| Compound | Symmetry | System | Theory | Remark | Result |
|---|---|---|---|---|---|
| triclinic AuGaTe2 | No. 1 | neutral gold antisite on the gallium site (Au(Ga)) (next to 1 Au and 4 Te), 32-atom cell, from the pure elements | rVV10 | - | E_f 1.06 eV |
| hexagonal Nb3NiS6 | No. 182 | gallium-for-nickel substitution (Ga(Ni)), 1 in 4 | BEEF-vdW | - | N(E) within ~0.4 eV of EF 0.451 states/eV per atom; near-EF spin polarization -2.51 %; total spin magnetic moment of the cell 4.84 μB; largest on-site spin moment 0.904 μB |
| monoclinic SnZnGe2O6 | No. 15 | (010) facet, 10.2 Å film | HISS | - | ionization energy 7.11 eV |
| orthorhombic Pd6CuAl2 | No. 69 | (100) facet, 8.0 Å film | HSE12s | - | work function φ 4.61 eV |
| monoclinic Ba2FeSe | No. 11 | - | r2SCAN meta-GGA | - | average volume per atom 36.4 Å³/atom |
| monoclinic Mg2VO3 | No. 12 | neutral magnesium antisite on the vanadium site (Mg(V)), 48-atom cell | DFT (PBEsol) | - | average outward displacement of the defect's nearest neighbors -0.027 Å; maximum host-atom displacement 0.213 Å |
| tetragonal Ti5Si4 | No. 92 | aluminum-for-silicon substitution (Al(Si)) (site 2 of 2), 1 in 16 | N12 | - | N(E) within ~0.4 eV of EF 0.704 states/eV per atom |
| orthorhombic MoIr2Rh | No. 63 | nickel-for-rhodium substitution (Ni(Rh)), 1 in 8 | vdW-DF-cx | - | N(E) within ~0.4 eV of EF 0.742 states/eV per atom |
| orthorhombic V3C | No. 62 | - | SOGGA | doubtful: it includes the strain energy of another functional's geometry | heat of formation -0.39 eV atom⁻¹ |
| TaPd6Cu5 | - | (010) surface slab, about 12 Å thick ({110} on the underlying tetragonal axes) | HISS | - | work function φ 4.49 eV |
| cubic ZrFe4Au | No. 216 | manganese-for-iron substitution (Mn(Fe)), 1 in 16 | DFT (PBEsol) | - | substitutional energy 0.29 eV |
| monoclinic Ni2Al5 | No. 15 | - | PET-OMat-S (machine-learned potential) | - | bulk modulus B0 108 GPa |
| Ca3Cu8Ga3 | P-1 | Y substituting for Ca (15-fold site), 1 in 6 | r²SCAN+SOC | doubtful: it includes the strain energy of another functional's geometry | substitutional energy -0.79 eV |
| tetragonal ScIr2In | No. 123 | neutral iridium vacancy (V(Ir)), 32-atom cell | vdW-DF-cx | - | N(E) within ~0.4 eV of EF 0.298 states/eV per atom |
| tetragonal SrRh2Sn2 | No. 129 | neutral rhodium antisite on the tin site (Rh(Sn)) (4-fold site), 30-atom cell, from the pure elements | SOGGA | doubtful: it includes the strain energy of another functional's geometry | E_f 1.83 eV |
| rhombohedral double perovskite Ba2BiTaO6 | - | iridium-for-tantalum substitution (Ir(Ta)), 1 in 4 | GAM | doubtful: it includes the strain energy of another functional's geometry | substitutional energy 7.81 eV |